Computed values

We ran r2SCAN+rVV10 with HSE06 band edges on F-43m ZnSe(110) on Amm2 BaTiO3(010), fit 3 and found that its valence offset (film less substrate) is 1.90 eV and its conduction offset (film less substrate) is 0.727 eV.

We ran r2SCAN+rVV10 with HSE06 band edges on a film of P-3m1 SrMg₂As₂(0001) on P6₃/mmc WSe₂(0001) and found that its valence offset (film less substrate) is 0.951 eV and its conduction offset (film less substrate) is 1.39 eV.

When a film of R-3m SrCN₂(01-12) on R-3m AgScO₂(0001) is calculated with r2SCAN+rVV10 with HSE06 band edges, the valence offset (film less substrate) is -0.991 eV and the conduction offset (film less substrate) is -0.105 eV.

We ran r2SCAN+rVV10 with HSE06 band edges on a film of Ibam SiSe₂(010) on P2₁/c SrBiO₃(010) and found that its valence offset (film less substrate) is -1.13 eV and its conduction offset (film less substrate) is 0.432 eV.

We ran r2SCAN+rVV10 with HSE06 band edges on a film of Cmcm InPO₄(011) on C2/c Y₂MoO₆(100) and found that its valence offset (film less substrate) is -0.699 eV and its conduction offset (film less substrate) is 0.499 eV.

When a film of Fm-3m NaCl(100) on Fd-3m Si(111), coincidence cell 4 is calculated with r2SCAN+rVV10 with HSE06 band edges, the valence offset (film less substrate) is -4.24 eV and the conduction offset (film less substrate) is 1.33 eV.

We ran r2SCAN+rVV10 with HSE06 band edges on a film of P-62m CaAgP(10-10) on F-43m InP(111)A, coincidence cell 2 and found that its valence offset (film less substrate) is 1.11 eV and its conduction offset (film less substrate) is -0.127 eV.

We ran r2SCAN+rVV10 with HSE06 band edges on a film of P6₃mc BeO(10-10) on Fd-3m Ge(111), coincidence cell 2 and found that its valence offset (film less substrate) is -4.54 eV and its conduction offset (film less substrate) is 4.39 eV.

When a film of P6₃/mmc InSe(0001) on P-3m1 La₂O₂Se(0001) is calculated with r2SCAN+rVV10 with HSE06 band edges, the valence offset (film less substrate) is -1.02 eV and the conduction offset (film less substrate) is -3.16 eV.

When a film of R-3m NaYS₂(10-11) on Pnma YCuS₂(001), coincidence cell 2 is calculated with r2SCAN+rVV10 with HSE06 band edges, the valence offset (film less substrate) is -0.274 eV and the conduction offset (film less substrate) is 0.256 eV.

We ran r2SCAN+rVV10 with HSE06 band edges on a film of P-3m1 Sm₂O₂S(0001) on F-43m GaAs(111)B (remark: 4f levels left out) and found that its valence offset (film less substrate) is -1.58 eV and its conduction offset (film less substrate) is 1.05 eV.

When a film of Fddd Sc₂Se₃(001) on Pm-3m SrTiO₃(110) is calculated with r2SCAN+rVV10 with HSE06 band edges, the valence offset (film less substrate) is 1.73 eV and the conduction offset (film less substrate) is -0.352 eV.

When F-43m GaP(100) on Pbcn Rh2O3(100) is calculated with r2SCAN+rVV10 with HSE06 band edges, the valence offset (film less substrate) is 0.808 eV and the conduction offset (film less substrate) is 0.458 eV.

When a film of P3₁21 Se(10-10) on Pm-3m SrTiO₃(110) is calculated with r2SCAN+rVV10 with HSE06 band edges, the valence offset (film less substrate) is 1.76 eV and the conduction offset (film less substrate) is -0.00163 eV.

We ran r2SCAN+rVV10 with HSE06 band edges on a film of F-43m YNiBi(100) on C2/c Y₂SiO₅(10-1) and found that its valence offset (film less substrate) is 5.09 eV and its conduction offset (film less substrate) is -1.25 eV.

When a film of P4₁2₁2 SiO₂(101) on P6₃/mmc BN(0001) is calculated with r2SCAN+rVV10 with HSE06 band edges, the valence offset (film less substrate) is -2.64 eV and the conduction offset (film less substrate) is -0.606 eV.

When a film of Fm-3m PbS(100) on I-4 Hg₂GeSe₄(001) is calculated with r2SCAN+rVV10 with HSE06 band edges, the valence offset (film less substrate) is 1.38 eV and the conduction offset (film less substrate) is 0.704 eV.

We ran r2SCAN+rVV10 with HSE06 band edges on a film of I-4 BAsO₄(100) on Fd-3m Ge(110) and found that its valence offset (film less substrate) is -5.48 eV and its conduction offset (film less substrate) is 0.591 eV.

When Fm-3m RbI(100) on Pm-3m SrTiO3(110) is calculated with r2SCAN+rVV10 with HSE06 band edges, the valence offset (film less substrate) is 0.675 eV and the conduction offset (film less substrate) is 1.94 eV.

When I41/amd HfSiO4(101) on P21/m HfSe3(001) is calculated with r2SCAN+rVV10 with HSE06 band edges, the valence offset (film less substrate) is -1.23 eV and the conduction offset (film less substrate) is 5.23 eV.

We ran r2SCAN+rVV10 with HSE06 band edges on a film of P-43m Cu₃TaS₄(110) on Fd-3m MgAl₂O₄(110) and found that its valence offset (film less substrate) is 3.49 eV and its conduction offset (film less substrate) is -0.928 eV.

When a film of P2₁ HfZrO₄(001) [ferroelectric hafnia (100)] on P2₁/c TaON(100), coincidence cell 2 is calculated with r2SCAN+rVV10 with HSE06 band edges, the valence offset (film less substrate) is -1.03 eV and the conduction offset (film less substrate) is 1.61 eV.

When P-3m1 CaO2H2(0001) on P63mc ZnO(10-10) is calculated with r2SCAN+rVV10 with HSE06 band edges, the valence offset (film less substrate) is -1.56 eV and the conduction offset (film less substrate) is 2.06 eV.

We ran r2SCAN+rVV10 with HSE06 band edges on a film of F-43m ZnSe(110) on F-43m GaN(110) and found that its valence offset (film less substrate) is 1.28 eV and its conduction offset (film less substrate) is 0.620 eV.